First-principles data

Formula & Theory & Trap depth E$_t$ for the first electron [eV] & Optical ionization energy of the first trapped electron [eV] & U parameter of the defect centre [eV] \\
\hline
fourfold vacancy beside Sn and Nb in polar HfO2 at Δμ(O) = −3.9 eV & VASP (PBEsol, Makov-Payne) & 2.55 & 3.71 & -0.451 \\